r²SCAN predicts that neodymium pyrogermanate in Fd3̄m (temperature: 300) has a lattice thermal conductivity in its best direction at 300 K by the Boltzmann equation in r2SCAN of 5.85 W/(m K), a mean lattice thermal conductivity with one isotope of each element at 300 K by the Boltzmann equation in r2SCAN of 5.94 W/(m K), a share of the heat-carrying phonons' scattering that is by four-phonon collisions at 300 K by the Boltzmann equation in r2SCAN of 8.3 %, a free path beyond which half of the heat is carried at 300 K by the Boltzmann equation in r2SCAN of 38.5 nm, a lattice thermal conductivity along a at 300 K by the Boltzmann equation in r2SCAN of 5.85 W/(m K) and a lattice thermal conductivity along b at 300 K by the Boltzmann equation in r2SCAN of 5.85 W/(m K).

Boltzmann equation in r²SCAN predicts that the cesium tin phosphide Cs₅SnP₃ in P2₁/c (temperature: 300) has a mean lattice thermal conductivity in r2SCAN at 300 K of 0.22 W/(m K), a lattice thermal conductivity in its worst direction at 300 K by the Boltzmann equation in r2SCAN of 0.20 W/(m K), a ratio of the best direction's lattice thermal conductivity to the worst's at 300 K by the Boltzmann equation in r2SCAN of 1.17, a mean width of the phonons, as a share of their frequency, at 300 K by the Boltzmann equation in r2SCAN of 6.30 % and a share of the lattice thermal conductivity that is tunnelling between modes at 300 K by the Boltzmann equation in r2SCAN of 59.00 %.

HSE06 with spin-orbit coupling where it matters, averaged at 300 K, over all directions predicts that the calcium chromium oxide CaCr₃O₄ in Pm3̄n (carriers: holes) (remark: without spin-orbit coupling) has a mean hole mass in HSE06 of 6.86 mₑ.

r²SCAN+rVV10 predicts that Lu4C3 in I-43d has a bulk modulus of 105 GPa.

a learned potential, at 300 K with vibrations, on a structure that the potential relaxed and DFT didn't predicts that Ca₄PtGa₁₂ intermetallic in Im3̄m has a volume at 300 K with vibrations by a learned potential of 19.69 Å³ per atom.

an optimally tuned hybrid (PBE-based) gives Cs₂HgSiTe₄ in C2 a tuned share of exact exchange at short range of 33.0 % and a spread of the Wannier function that it's tuned on of 7.66 Å².

r²SCAN predicts that RuO₂H in P2₁ (no spin) has a formation energy of -1.0 eV/atom.

HSE06 gives Ba₆Y₂CoTa₃O₁₈ in R3̄ a calculated band gap of 4.7 eV.

r²SCAN predicts that the (251) surface of Nb6Si5 in Ibam has a work function of 4.2 eV.

phonons alone in PBEsol, at 300 K predicts that Ti₃C₂Cl in P3̄m1 has a mean free path of electrons at 300 K of 4.5 nm.

r²SCAN+rVV10 predicts that the (11-2) surface of Cs4Cd2GeSiTe8 in Cc has a surface energy of 0.2 J/m2.

HSE06 gives the samarium actinium beryllium oxide SmAcBe₂O₅ in C2 (remark: 4f levels left out) a calculated least direct gap of 5.49 eV and a calculated band gap with spin-orbit coupling of 5.27 eV.

HSE06 gives the thallium gallium aluminum arsenide TlGaAl₂As₄ in Pmn2₁ a calculated least direct gap of 1.24 eV.

HSE06 gives (C₂H₆)(CH₄)(HCl)₂(PCl₂F) in P1̄ a calculated band gap of 5.9 eV.

r²SCAN gives zinc fluorosilicate in R3̄ a shear modulus of 39 GPa and a Young's modulus of 88 GPa.

a fit to the RPA's screening (on r²SCAN's bands) gives KIO3 in R3c an inverse range of the screening of 1.30 Å⁻¹.

r²SCAN gives Lu2TlC in R-3m a shear modulus of 39 GPa and a Young's modulus of 102 GPa.

r²SCAN gives the barium europium fluoride BaEuF₄ in I4₁/amd a formation energy of -4.1 eV/atom.

HSE06 with spin-orbit coupling where it matters, averaged at 300 K predicts that rock-salt tin(II) telluride in Fm3̄m has a mean hole mass in HSE06 of 0.04 mₑ. As measured, SnTe (Fm-3m) has a hole mass of 0.07 m_e.

r²SCAN gives a (114) slab of tantalum nickel boride TaNi₂B₂ in I4/mmm a work function of 4.5 eV.

linear response in r²SCAN gives the lanthanum rhodium palladium germanide La₂Rh₃PdGe₄ in P4̄m2 an electron-phonon coupling λ of 0.86.

HSE06 predicts that aluminum titanate in P1̄ has a calculated band gap of 5.2 eV.

r²SCAN predicts that the scandium hafnium nitride Sc₃HfN₄ in I4/mmm has a bulk modulus of 232 GPa.

r²SCAN gives a (221) slab of A15 Mo₃Ir a surface energy of 3.1 J/m2.

HSE06 gives TaAs4O8F in P4mm a calculated band gap of 3.9 eV.

r²SCAN gives Ta₆AuIn intermetallic in F4₁32 a bulk modulus of 196 GPa.

r²SCAN gives BeSi₃B₂₁P₃ in Pm a bulk modulus of 181 GPa.

HSE06 gives Cs₅GeBi₂As in Pnma a calculated band gap of 0.9 eV.

r²SCAN predicts that a (013) slab of Ir₂Al₃ intermetallic in Immm has a work function of 4.4 eV.

r²SCAN gives nickel diphosphide in Pbca a formation energy of -0.4 eV/atom. As measured, NiP2 (C2/c) has a formation enthalpy of -40 kcal/mol (298 K).

r²SCAN+D4 gives the copper zinc arsenide Cu₄Zn₃As₂ in I4/mmm a formation energy of 0.0 eV/atom.

r²SCAN, for the best-conducting or the mean polarisation gives TiCd2Sb in P4/nmm (remark: above a zero of ε1 at 1.35 eV that is too damped to count) an energy of the lowest plasmon for the best-conducting or the mean polarisation of 12.95 eV.